Calculations on Hf(La) in monoclinic LaTaO4 (1/4 substitution) with r²SCAN yield a lattice parameter a of 7.689 Å, a unit-cell edge length b of 5.441 Å, a cell parameter along the c axis of 7.697 Å, a mean dopant–neighbour distance over the 8 closest atoms of 2.360 Å and a volume change per atom of -3.524 %.

With r²SCAN, we obtain for Al2PAs(11-20) surface (R-3m) (7.2 Å thick film) an electron affinity of 4.8 eV.

Calculations on a (101)-oriented film of Ca3La4 (approx. thickness: 11 Å, orientation: {771} (parent cubic basis), substitution: Sr for outermost Ca) with PBEsol yield a computed band gap Eg of 0.0 eV.

Calculations on a 2D sheet of Sn3Se4 (R-3m) (2-layer) with HSE12s (remark: doubtful) yield an electron work function of 5.2 eV.

With PBEsol, we obtain for Pb(In) (6-fold site) in In5Se8 (I-4m2) (1/10 substitution) (remark: doubtful: the average over energy may be far from the value at the Fermi level itself, and can even change the other way) a D(E) averaged from about 0.4 eV below to about 0.4 eV above EF of 0.604 states/eV per atom.

With HSEsol, we obtain for Pd11Au4In9 (Cmmm) a D(E) averaged from about 0.4 eV below to about 0.4 eV above EF of 0.287 states/eV per atom.

With GAM, we obtain for Lu(Sr) (site 2 of 2) in alpha-SrSiO3 (1/6 substitution) (remark: doubtful: it includes the strain energy of another functional's geometry) a substitution energy E_sub of 2.5 eV.

Calculations on Al6BAs7 (R3m) with HSE06 yield a computed width of the largest electronic gap close to EF of 1.073 eV and a computed energy gap between occupied and unoccupied states of 1.073 eV.

With rVV10, we obtain for a sheet of TaMo3Se8 (Pm) (1 layer) a D(E) averaged from about 0.2 eV below to about 0.2 eV above EF of 0.437 states/eV per atom.

With r2SCAN+rVV10, we obtain for P(Se) (next to 4 Hg) in Mg3Hg2Se5 (I-4m2) (1/25 substitution) (remark: doubtful) a substitution energy E_sub of 1.5 eV.

With PBEsol, we obtain for Sr(La) in LaNbSi3 (P63/mmc) (1/6 substitution) a D(E) averaged from about 0.4 eV below to about 0.4 eV above EF of 0.414 states/eV per atom.

With PBEsol, we obtain for a (001)-oriented film of Ta5Mo2 (~14 Å thick ({310} of the parent cubic lattice)) an electron work function of 3.8 eV.

With r²SCAN, we obtain for Sb(Ga) in TlSe-type InGaTe2 (1/8 substitution) a lattice parameter a of 8.538 Å, a cell parameter along the c axis of 6.912 Å, a mean dopant–neighbour distance over the 4 closest atoms of 2.942 Å and a volume change per atom of 1.790 %.

Calculations on Hf4RuRh (P4/mmm) with MVS yield a D(E) averaged from about 0.4 eV below to about 0.4 eV above EF of 0.754 states/eV per atom.

With HISS, we obtain for Na2CN2(010) surface (C2/m) (14.8 Å thick film) a computed band gap Eg of 4.4 eV.

Calculations on CsRbLi2Mo2O8 (P3) with r²SCAN yield a formation energy from the elements of -2.3 eV/atom.